DFT results

Compound  System  Functional  Remark  Result
Ge-doped layered hexagonal Al$_{0.75}$Sc$_{0.25}$N with charge-compensating cation vacancies (Ge on 6.25%, vacancies on 2.08% of cation sites), layers held flat  zero external stress, random alloy modelled by one Al$_{32}$Sc$_{12}$Ge$_3$N$_{48}$ SQS  r²SCAN+rVV10  the same calculation in HSE06 missed its lab check  computed band gap (counting any defect levels) 2.38 eV
La/F co-substituted tetragonal HfO$_2$ of space group P42/nmc, with La on 6.25% of cation sites and F on 3.12% of anion sites  zero external stress, random alloy modelled by one Hf$_{30}$La$_2$O$_{62}$F$_2$ SQS  HSE06  not checked against measurements; the tetragonal cell is distorted, and is tetragonal only on average  computed band gap (counting any defect levels) 6.24 eV
HfO$_2$:(V,N) in the polar Pca2₁ phase, 12.5% cation-site V and 6.25% anion-site N  zero pressure, single Hf$_{28}$V$_4$O$_{60}$N$_4$ SQS realization, uniform (no nucleation or domain walls) switching through the tetragonal phase  HSE06 on r²SCAN+rVV10 geometries  the tetragonal structure is distorted  computed band gap (at the transition state) 3.34 eV
WSe$_2$ with 4 layers in the bottom-to-top sequence AbA, CaC, AcA, CbC  stacking notation starts at the bottom, capitals mark anions  rev-vdW-DF2 with spin-orbit coupling  not checked against measurements  computed band gap 0.98 eV
(100) 180° DW in the tetragonal phase of KNbO$_3$  out-of-plane-polarized, biaxial in-plane strain ε$_∥$ = -3%  r²SCAN+rVV10  not checked against measurements  computed band gap (of a single domain, on the supercell's k-mesh) 2.19 eV; computed band gap (with the walls, on the supercell's k-mesh) 2.18 eV; VBM position relative to the single-domain VBM 0.00 eV; conduction band edge relative to a single domain's -0.01 eV
polar orthorhombic (Pca21) Hf0.5Zr0.5O2 with Gd on 12.5% of the cation sites and Ta on 12.5% of the cation sites  stress-free, one quasi-random Hf12Zr12Gd4Ta4O64 cell, uniform polarization reversal with oxygen crossing the cation planes, through Pbcm  HSE06 on r²SCAN+rVV10 geometries  4f levels left out  computed band gap (at the transition state) 5.03 eV
Ce-doped polar orthorhombic ZrO$_2$ (Pca2₁) with Ce on 25% of cation sites  0 GPa, one Zr$_{24}$Ce$_8$O$_{64}$ quasirandom supercell, lowest of the unconstrained ferroelectric switching paths found, 32 formula units  HSE06 on r²SCAN+rVV10 geometries  the polar phase is strongly distorted  computed band gap (at the transition state) 3.83 eV
monolayer H-MoTe2 on a polar monolayer of α-In2Se3-type Ga2S3  1×1 on 1×1 cells, the polar layer strained to fit, the polar layer's dipole towards H-MoTe2, which lies on its fourfold side  rev-vdW-DF2  not checked against measurements  computed band gap 1.16 eV
o-ZrO$_2$ (Pca21) with 6.25 cation % Sr filled layer by layer into adjacent cation planes stacked along [001] and compensating vacancies at 3.12% of the O positions  unclamped Zr$_{30}$Sr$_2$O$_{62}$ supercell, homogeneous polarization inversion that interconverts the polar and nonpolar layers  HSE06 on r²SCAN+rVV10 geometries  -  computed band gap (at the transition state) 4.72 eV
(Zn, O)-codoped GaN in the layered hexagonal structure (buckling fixed at zero, 2.08% cation and 2.08% anion substitution, respectively)  zero external stress, random alloy modelled by one Ga$_{47}$ZnN$_{47}$O SQS  r²SCAN  the same calculation in HSE06 missed its lab check  computed band gap (counting any defect levels) 1.84 eV
oxygen-deficient tetragonal Hf$_{0.5}$Zr$_{0.5}$O$_2$ (P42/nmc), 1.56% of O sites vacant with no charge compensation  lattice-matched to the polar phase's (001) plane under -2% biaxial strain, own minimum-energy orientation, cation disorder from a single Hf$_{16}$Zr$_{16}$O$_{63}$ SQS  HSE06 on r²SCAN+rVV10 geometries  not checked against measurements  computed band gap (counting any defect levels) 2.29 eV
polar Pca2₁ HfO$_2$ containing Ba on 3.12% of cation sites together with compensating O-site vacancies on 1.56% of O sites  (111) film, +3% epitaxial strain, one Hf$_{31}$BaO$_{63}$ SQS supercell  LDA  not checked against measurements  computed band gap (counting any defect levels) 3.96 eV
magnesium-doped wurtzite ZnO (16.7% of cation sites)  zero stress, one Zn$_{40}$Mg$_8$O$_{48}$ SQS supercell, coherent switching path through the planar layered-hexagonal structure  HSE06 on r²SCAN+rVV10 geometries  -  computed band gap (at the transition state) 3.02 eV
P42/nmc tetragonal ZrO$_2$, Al on 6.25% of cation sites, compensating O vacancies on 1.56% of O sites  zero external stress, random alloy modelled by one Zr$_{30}$Al$_2$O$_{63}$ SQS  r²SCAN  not checked against measurements  computed band gap (counting any defect levels) 4.30 eV
wurtzite-structure AlN containing 8.33 at.% calcium and 8.33 at.% hafnium relative to total cations  (0001) film, -2% epitaxial strain, one Al$_{40}$Ca$_4$Hf$_4$N$_{48}$ SQS supercell  PBEsol  the same calculation in HSE06 missed its lab check  computed band gap (counting any defect levels) 2.43 eV
ZrO$_2$ in the tetragonal P42/nmc phase with 6.25% silicon and 6.25% tin substitution on the cation sublattice  zero external stress, random alloy modelled by one Zr$_{28}$Si$_2$Sn$_2$O$_{64}$ SQS  HSE06  not checked against measurements; the tetragonal cell is distorted, and is tetragonal only on average  computed band gap (counting any defect levels) 5.31 eV
polar orthorhombic (Pca21) HfO2 with Lu on 6.25% of the cation sites and compensating vacancies on 1.56% of the O sites  (001) film at 0% biaxial strain, one quasi-random Hf30Lu2O63 cell  HSE06 on r²SCAN+rVV10 geometries  not checked against measurements  computed band gap (counting any defect levels) 4.96 eV
beryllium-doped TiO$_2$ anatase with interstitial hydrogen (1 Be in place of Ti and 2 H_int in 8 formula units)  stress-free P1 structure, lowest-energy arrangement identified  HSE06 on r²SCAN+rVV10 geometries  not checked against measurements  computed band gap 3.91 eV
m-HfO$_2$ (space group P21/c) with substitutional La at 6.25% and Y at 6.25% of cation sites plus charge-compensating vacancies at 3.12% of O sites  zero external stress, random alloy modelled by one Hf$_{28}$La$_2$Y$_2$O$_{62}$ SQS  HSE06 on r²SCAN+rVV10 geometries  not checked against measurements  computed band gap (counting any defect levels) 4.96 eV
Sn-doped tetragonal HfO$_2$ (P42/nmc) with 3.12% of the cation sites substituted  zero external stress, random alloy modelled by one Hf$_{31}$SnO$_{64}$ SQS  LDA  not checked against measurements  computed band gap (counting any defect levels) 4.13 eV
wurtzite AlN with Ca on 16.7% of the cation sites and Hf on 16.7% of the cation sites  (0001) film at -1% biaxial strain, one quasi-random Al32Ca8Hf8N48 cell  LDA  the same calculation in HSE06 missed its lab check  computed band gap (counting any defect levels) 1.76 eV
Ce-doped polar orthorhombic ZrO$_2$ (Pca2₁) with Ce on 9.38% of cation sites  zero external stress, random alloy modelled by one Zr$_{29}$Ce$_3$O$_{64}$ SQS  HSE06  not checked against measurements  computed band gap (counting any defect levels) 4.06 eV
Pca2₁ Hf$_{0.5}$Zr$_{0.5}$O$_2$  ε = -1% (biaxial), (111) film, Hf$_{16}$Zr$_{16}$O$_{64}$ SQS supercell, uniform P reversal along the tetragonal-mediated path  HSE06 on r²SCAN+rVV10 geometries  -  computed band gap (at the transition state) 6.07 eV
tetragonal (P42/nmc) Hf0.5Zr0.5O2 with Ga on 3.12% of the cation sites and Ta on 3.12% of the cation sites  stress-free, one quasi-random Hf15Zr15GaTaO64 cell  PBEsol  not checked against measurements  computed band gap (counting any defect levels) 3.94 eV
3-layer stack of GaS in AbbA CaaC AbbA stacking  stacking notation starts at the bottom, capitals mark anions  LDA  not checked against measurements  computed band gap 1.73 eV
Ti-doped orthorhombic Pbcn HfO$_2$ with 6.25% of cation sites doped  lattice-matched to the polar phase's (111) plane under +1% biaxial strain, own minimum-energy orientation, cation disorder from a single Hf$_{30}$Ti$_2$O$_{64}$ SQS  HSE06 on r²SCAN+rVV10 geometries  not checked against measurements  computed band gap (counting any defect levels) 5.21 eV
Te-doped polar orthorhombic HfO$_2$ (Pca2₁) with Te on 6.25% of cation sites  zero external stress, random alloy modelled by one Hf$_{30}$Te$_2$O$_{64}$ SQS  LDA  not checked against measurements  computed band gap (counting any defect levels) 3.46 eV
Ge-doped polar orthorhombic ZrO$_2$ (Pca2₁) with Ge on 6.25% of cation sites  (001) film, in-plane biaxial strain -1%, a single quasi-random Zr$_{30}$Ge$_2$O$_{64}$ configuration, best (lowest) unconstrained path found for reversing P in 32 f.u.  HSE06 on r²SCAN+rVV10 geometries  -  computed band gap (at the transition state) 5.58 eV
wurtzite ZnO, 180° domain wall, (10$\bar{1}$0) wall plane  zigzag 180° wall with IDB* atomic structure, -1% biaxial strain ⊥ P$_s$  r²SCAN+rVV10  not checked against measurements; small changes of the gap are unreliable  computed band gap (of a single domain, on the supercell's k-mesh) 1.20 eV; computed band gap (with the walls, on the supercell's k-mesh) 1.19 eV; VBM position relative to the single-domain VBM 0.05 eV; conduction band edge relative to a single domain's 0.03 eV
the 180° domain wall on (110) in polar orthorhombic (Pca21) ZrO2  with the tetragonal pattern reversed and the polar layers shifted by half a cell  r²SCAN+rVV10  not checked against measurements  computed band gap (of a single domain, on the supercell's k-mesh) 4.44 eV; computed band gap (with the walls, on the supercell's k-mesh) 4.21 eV; VBM position relative to the single-domain VBM 0.17 eV; conduction band edge relative to a single domain's -0.06 eV
antipolar Pbca phase of HfO$_2$  ε$_{xx}$ = ε$_{yy}$ = 0% referred to the polar phase's (111) plane, this phase's own lowest-energy orientation  HSE06 on r²SCAN+rVV10 geometries  not checked against measurements  computed band gap 6.05 eV
rutile TiO2 with 1 Si for Ti in 8 formula units  (101) film clamped to the lattice of RuO2, space group P-1  HSE06 on r²SCAN+rVV10 geometries  not checked against measurements  computed band gap 3.45 eV